DFT results

[r2SCAN meta-GGA] 4H-silicon carbide, cobalt interstitial defect (Co(i)), total magnetic moment 2 μB for q = +1 and 1 μB for q = 0, metastable configuration at q = 0 (remark: one charge is never the lowest (negative U); one vibration describes it poorly; from an extrapolated curve; such barriers missed their lab check, and real ones can be far lower): classical capture barrier from the configuration-coordinate curves (electron capture at charge +1) = 0.01 eV, Marcus capture barrier (electron capture at charge +1) = 0.00 eV, Marcus capture barrier (hole capture at charge 0) = 0.14 eV
[ωB97M-V/C-PCM//B3LYP-D4] attack by OH⁻(aq) on the SiON model cluster SiF3-OSi(NH2)3 with rupture of the Si–O bond, 3 additional explicit water molecules, 1 M etchant, associative mechanism (remark: this method missed its lab check; no saddle was found, so a constrained structure stands in for it): Gibbs energy of the first transition state relative to the separated reactants (Si-O forms, 25 °C) = 41.4 kJ/mol
[r2SCAN+rVV10] non-crystalline HfO2 with 6.7 surface OH groups per square nanometer, reaction InMe3 → InMe2* + Me* (InMe3 = trimethylindium), cell footprint 1.19 nm² (remark: one patch of a glass that a learned potential made; the saddle may be that of another motion): In-O distance at the transition state (a bond that the reaction forms) = 2.31 Å, C-Hf distance at the transition state (a bond that the reaction forms) = 2.51 Å, In-C distance at the transition state (a bond that the reaction breaks) = 2.43 Å, lower bound on the transition state's imaginary frequency = 25 cm-1
[r2SCAN meta-GGA] interstitial C at the Σ3 (111)[1-10] symmetric tilt grain boundary in bcc W, one C atom per 0.17 nm² of boundary, pulled along its normal at 0 K with the lateral lattice held, 30-site bicrystal 4.5 Å across at its narrowest with boundaries 14 Å apart, strain counted from the clean bicrystal's length, tension positive (remark: not fully relaxed; a rearranged structure's, as it has already given way in part): normal stress (at 26.25% strain) = 33.0 GPa, normal stress (at 27% strain) = 31.6 GPa
[DD-PBE0] Cl on O's site in amorphous InGaZnO4 of low density (5.24 g/cm³), at an O site originally bonded to Ga at 1.82 Å, In at 2.15 Å, In at 2.19 Å, Fermi level at the conduction band minimum, against ½Cl2 and ½O2 (remark: a learned potential made the glass; not checked against measurements; one site in one model; includes a lasting rearrangement of the glass): formation energy (charge -1) = 1.93 eV
[scalar-relativistic r2SCAN] an isolated pair of neutral Au and Pb atoms, lowest electronic state found, relative to the separate atoms (remark: not checked against measurements; lacks spin-orbit coupling, which matters here): interaction energy (1.2 Å apart) = 168.0 eV, interaction energy (1.3 Å apart) = 109.6 eV, interaction energy (1.4 Å apart) = 70.83 eV, interaction energy (1.5 Å apart) = 45.57 eV, interaction energy (1.6 Å apart) = 28.45 eV, interaction energy (1.8 Å apart) = 9.760 eV
[r2SCAN+rVV10//rev-vdW-DF2] the reaction RuCp2* + H* → Ru(Cp)* + CpH* on Ru(0001) (remark: the same calculation in rev-vdW-DF2 missed its lab check; the path may rise further; only an estimate, as no saddle converged): activation barrier from the separately adsorbed reactants = 1.07 eV
[optB88-vdW//rev-vdW-DF2] H2 on the (111) surface of rhodium precovered with 7.0 chlorine atoms per nm², 1.01 nm² of surface per periodic cell (remark: a rough estimate, and no saddle): energy to press the molecule through the layer, relative to the gas = 0.21 eV
[RPBE//rev-vdW-DF2] formation of Al(N(CH3)2)2F* and RhF5* from Al(N(CH3)2)2* and RhF6* on the Al/Rh termination of RhAl(110) (remark: the path may rise further; a lower minimum lies just before the saddle; only an estimate, as no saddle converged; further bonds break past the saddle; the top lies below the separated reactants or products): activation barrier from the separately adsorbed reactants = -0.44 eV
[rev-vdW-DF2//r2SCAN+rVV10] AlI3 on the (101) face of low-cristobalite SiO2 bearing 4.9 single silanol groups per nm², molecular adsorption, coverage 0.61 nm⁻² (remark: the same calculation in r2SCAN+rVV10 missed its lab check; counts from the monomer, though the vapour can be largely dimers): adsorption energy (negative if bound) = -1.49 eV
[PBEsol on rescaled r2SCAN geometries] TiN (Fm-3m), Ar trapped at a vacancy of N (remark: not checked against measurements; the small cell strains the interstitial, raising its energy): log10 of the vacancies per host atom needed to trap half of the Ar (100 °C) = -84.6, log10 of the vacancies per host atom needed to trap half of the Ar (400 °C) = -46.4, log10 of the vacancies per host atom needed to trap half of the Ar (800 °C) = -28.8
[r2SCAN meta-GGA] a-In–Ga–Zn–O with cation ratio In:Ga:Zn = 1:3:2, Zn atom (bonded to 4 O; 3.48 Å from the defect) (the lower in coupling of 2 such) at an O vacancy (charge 0; the missing O was bonded to 3 Ga; nearest metals Ga at 1.4 Å, Ga at 1.7 Å, Ga at 1.9 Å, Zn at 3.5 Å and Zn at 3.5 Å) (remark: such values missed their lab check; a learned potential made the glass): quadrupole coupling C_Q of ⁶⁷Zn = 7.5 MHz, field-gradient asymmetry η = 0.60
[PBEsol ΔSCF on r2SCAN+rVV10 geometries] unpassivated silicon (100) in the p(2×2) tilted-dimer structure, C atom (bonded to 3 H and Al) of intact adsorbed AlHMe2, coverage 0.85 × 10¹⁴ cm⁻² (remark: its lab check passed, but had no case like this; at best metastable, as a reacted form is lower): core-level C 1s binding energy (from the vacuum level of the adsorbate-free surface, calibrated to one measured line) = 289.08 eV
[r2SCAN-D4//ωB97X-D3(BJ)] gas-phase dissociative ionization e⁻ + ZnMe(GeH3) → ZnMe⁺ + GeH3 + 2 e⁻ (remark: not checked against measurements): thermochemical threshold energy at 0 K = 10.24 eV
[r2SCAN meta-GGA] a-In–Ga–Zn–O with cation ratio In:Ga:Zn = 2:1:2, O atom (of a hydroxyl; neighbours In at 2.12 Å (which has 6 O), Zn at 2.15 Å (5 O), In at 2.34 Å (6 O); H at 1.005 Å; 1.0 Å from the defect) at interstitial H (charge +1; as a hydroxyl; nearest metals In at 2.5 Å, In at 2.7 Å, In at 2.8 Å, Zn at 2.8 Å and In at 2.9 Å) (remark: not checked against measurements; a learned potential made the glass; includes a lasting rearrangement of the glass; without the cell's charged background, about 0.2 eV higher per unit of positive charge; with the core hole its sign may differ): initial-state O 1s binding-energy shift (relative to its element's mean in the defect-free film) = 0.42 eV, initial-state O 1s binding-energy shift (relative to the same atom without the defect) = 0.84 eV
[RPBE//rev-vdW-DF2] cyclo[C(CH2CH3)CH2CH2CH2CH2]* on Ni(111) (remark: the same calculation in rev-vdW-DF2 missed its lab check; some starts fell apart, so it may be short-lived): formation energy (against CH4(g) and H2(g)) = 7.36 eV
[r2SCAN+rVV10 + harmonic transition-state theory on rescaled r2SCAN geometries and vibrations] NiSi (nickel monosilicide) (#62), phosphorus diffusing interstitially, kick-out configuration with P in place of Ni at the energy minimum, transport along the fastest axis [010], PH3/H2 atmosphere with 1 bar of each gas, hypothetical dilute solution with no compound forming (remark: not checked against measurements; one saddle of the network is mostly a move of host atoms, with an assumed prefactor; reaching this path from the most stable site may cost more): log10 of the permeability in atoms/(m s) (100 °C) = -33.9, log10 of the permeability in atoms/(m s) (400 °C) = -8.8, log10 of the permeability in atoms/(m s) (800 °C) = 3.1
[rev-vdW-DF2] CH3F(a) → CH3(a) + F(a) on the Mo(321) facet (remark: this method missed its lab check): activation barrier from the adsorbed reactant = 0.37 eV, energy of the transition state relative to the gas-phase reactant = -0.12 eV
[DFT (PBEsol)] Co at the coincidence interface of Cu(111) with Ta-terminated trigonal Ta2N(0001), one solute atom per 0.72 nm², matched at 13:9 surface cells, rotated by 13.9°, Ta2N strained by -1.2% and -1.2% (remark: the same calculation in r2SCAN missed its lab check; an idealized interface, with no sites tried inside the Ta2N; the conductor would break within itself first): Rice-Wang change in the work of separation per solute atom (negative if embrittling) (solute on the Ta2N fracture surface) = 0.14 eV
[r2SCAN meta-GGA] Al at the Σ13 (431)[-111] symmetric tilt grain boundary in fcc Cu, 1.02 solute atoms per nm² (remark: this method missed its lab check): segregation energy from its most stable site in bulk Cu (negative if bound) (most stable site) = -0.17 eV
[scalar-relativistic CCSD(T)] isolated Li⁰–I⁰ atom pair, lowest-lying state found, central collision (b = 0), energy in the centre-of-mass frame (remark: not checked against measurements): distance of closest approach (at 1 eV) = 1.632 Å, distance of closest approach (at 3 eV) = 1.542 Å, distance of closest approach (at 10 eV) = 1.344 Å, distance of closest approach (at 30 eV) = 1.068 Å, distance of closest approach (at 100 eV) = 0.772 Å, distance of closest approach (at 300 eV) = 0.548 Å
[rev-vdW-DF2] subsurface interstitial S under the Si-terminated C54-TiSi2(111) surface, axes a < b < c, 1.5 S atoms/nm², most stable site 2.15 to 4.3 Å deep (remark: this method missed its lab check on pure metals; the clean surface is partly reconstructed; metastable, as a structure with a displaced host atom lies over 1 eV lower): absorption energy (S taken from gaseous H2S minus H2, negative if exothermic) = 3.76 eV, energy relative to S on the surface = 5.17 eV
[r2SCAN+rVV10] polar orthorhombic (Pca21) ZrO2 with La on 12.5% of the cation sites, Ge on 6.25% of the cation sites and compensating vacancies on 3.12% of the O sites, stress-free, one quasi-random Zr26La4Ge2O62 cell, single domain, axis 1 the long one and 3 along the polarization as counted from fluorite (remark: not checked against measurements; the polar phase is strongly distorted; a more distorted form of the stress-free polar phase is lower): piezoelectric constant e33 = -0.63 C/m², piezoelectric constant e31 = -0.67 C/m², piezoelectric constant e32 = -0.76 C/m², piezoelectric constant e15 = 0.10 C/m², piezoelectric constant e24 = 1.01 C/m²
[scalar-relativistic r2SCAN] isolated C⁰–In⁰ atom pair, lowest-energy electronic solution found, interaction potential in units of the bare nucleus–nucleus Coulomb energy (remark: not checked against measurements): screening function (0.15 Å apart) = 0.343, screening function (0.2 Å apart) = 0.268, screening function (0.25 Å apart) = 0.210, screening function (0.3 Å apart) = 0.165, screening function (0.35 Å apart) = 0.132, screening function (0.4 Å apart) = 0.108